C₉H₅F₃MoO₃ [P1]
functional: r2SCAN+D3(BJ)-ATM
remark: doubtful
CBM effective mass: 8.71 m_0

Mg₃AsCl₃ [Pm]
functional: DFT (PBEsol)
CBM effective mass: 0.30 m_0

C₁₄H₁₈Br₂N₂Pd [P-1], under an applied pressure of 4 GPa
functional: HSE06+D3(BJ)
CBM effective mass: 2.65 m_0

AgBGeSe4 [I-4]
functional: DFT (PBEsol)
remark: doubtful
CBM effective mass: 0.17 m_0